DFT results

r2SCAN+rVV10 gives Mo1 N2 Sn1 (Aem2) a formation energy of -0.27 eV per atom.
r2SCAN gives Al1 Ca1 Sn5 (C2/m) a formation energy of -0.19 eV per atom.
r2SCAN gives Fe3 N3 Zn2 (P63/mmc) a formation energy of 0.07 eV per atom.
r2SCAN gives Re4FeAlB2 (P-6m2) a formation energy of -0.07 eV per atom.
r2SCAN+rVV10 predicts that Cs5KAsI3 (P21/c) has a formation energy of -1.23 eV per atom.
PBEsol predicts that ScTi9Te12 (C2/m) has a formation energy of -0.76 eV per atom.
r2SCAN+rVV10 gives In3 P2 (R-3m) a formation energy of -0.16 eV per atom.
r2SCAN gives Mo1 N3 Y2 (Pnma) a formation energy of -1.43 eV per atom.
r2SCAN gives Sr2B (Cmcm) a formation energy of -0.05 eV per atom.
r2SCAN predicts that Ni4 O15 Sr8 (C2/m) has a formation energy of -2.26 eV per atom.
r2SCAN predicts that In2 N3 Y1 (P3m1) has a formation energy of -0.69 eV per atom.
r2SCAN+rVV10 gives Al1 Hf6 P2 (I4/mcm) a formation energy of -0.89 eV per atom.
r2SCAN predicts that CaMn3O4 (P63mc) has a formation energy of -2.18 eV per atom.
r2SCAN predicts that Ga3 La3 Th4 (P4/mbm) has a formation energy of -0.30 eV per atom.
r2SCAN+rVV10 predicts that Bi4TeS5 (R3m) has a formation energy of -0.39 eV per atom.
Experimentally, CoO (cubic, Fm-3m) has a formation enthalpy of -238.9 kJ/mol (298 K). r2SCAN+U predicts that cobalt monoxide (CoO) (Fm-3m) has a formation energy of -1.23 eV per atom.
r2SCAN+U gives Ir1 Mn2 O6 (P21/c) a formation energy of -1.56 eV per atom.
r2SCAN gives Au2 Mo1 O4 (P42/mcm) a formation energy of -1.08 eV per atom.
r2SCAN predicts that In1 Li5 O4 (Pmmn) has a formation energy of -1.89 eV per atom.
r2SCAN+U predicts that Fe2 O5 Sr1 (P2/c) has a formation energy of -1.86 eV per atom.
r2SCAN+rVV10 predicts that magnesium fluorosulfate (MgS2O6F2) (P-3) has a formation energy of -2.01 eV per atom.
In experiments on Al2O3 (corundum, R-3c), the formation enthalpy is -1675.7 kJ/mol (single crystal, 298.15 K, combustion calorimetry). r2SCAN predicts that θ-Al2O3 (C2/m) (no spin) has a formation energy of -3.29 eV per atom.
r2SCAN predicts that Pt3 Si1 Y2 (P21/c) has a formation energy of -1.27 eV per atom.
r2SCAN gives N12 U7 (R-3) a formation energy of -1.68 eV per atom.
r2SCAN predicts that CrAgAl2 (Pmma) has a formation energy of -0.11 eV per atom.
r2SCAN+U gives Cd2 Cu1 O3 (Immm) a formation energy of -1.05 eV per atom.
r2SCAN+U gives Fe3 Mn1 O10 P2 (P-1) a formation energy of -2.13 eV per atom.
r2SCAN+rVV10 predicts that Ir2 O6 Sn1 (R-3m) has a formation energy of -1.01 eV per atom.
r2SCAN gives Li3 Mn2 N6 Y1 Zr2 (Cm) a formation energy of -1.19 eV per atom.
r2SCAN predicts that K3Na(SeS)(CO3) (P3) has a formation energy of -1.55 eV per atom.
r2SCAN gives Al2 Ru1 Si1 (P42/mnm) a formation energy of -0.36 eV per atom.
r2SCAN gives C1 Cu1 Sr1 (I4/mmm) a formation energy of 0.09 eV per atom.